DFT results

1. tetragonal GeO4Ra2 (#139): DFT-HSE06 calculated bandgap 3.77 eV
2. TiPtAu (P4/nmm), (001) surface, 8.5 Å film: r2SCAN+rVV10 D(E) averaged from about 0.2 eV below to about 0.2 eV above EF 0.887 states/eV per atom
3. tetragonal Ir5Rh4(100) slab (#139), film thickness 12.1 Å: DFT-HSE06 work function Φ 4.51 eV
4. orthorhombic Ba2O4Si (#62): DFT-r2SCAN heat of formation -3.30 eV atom⁻¹; vs experiment: formation enthalpy = -2287.8 kJ/mol (298 K)
5. TiNbGaC (P-6m2): DFT-PBEsol C33 287.5 GPa, C44 131.6 GPa, VRH Poisson's ratio 0.232
6. monoclinic Cd2PbSe3(010) slab (#15), film thickness 6.2 Å: HSE12 ionisation energy 5.03 eV
7. cubic Li7Na (#229): mBEEF D(E) averaged from about 0.4 eV below to about 0.4 eV above EF 0.407 states/eV per atom
8. tetragonal Rh3ScY2(110) slab (#123), film thickness 9.3 Å: DFT-PBEsol work function Φ 3.72 eV
9. orthorhombic PdSiZr (#62), As_{Si}, site fraction 1/8: mBEEF calculated energy separation between the highest filled and lowest empty states 0.000 eV
10. Al4AsSb3 (I-42m), neutral As interstitial, 32-atom cell, from the pure elements: DFT (LDA) (remark: doubtful: it includes the strain energy of another functional's geometry) formation energy 2.25 eV
11. monoclinic AuI6Tl(010) slab (#12), film thickness 11.2 Å: DFT-r2SCAN surface energy σ 0.08 J/m^2
12. CsSrTeF (P4/nmm): DFT-PBEsol electron effective mass m* 1.47 m0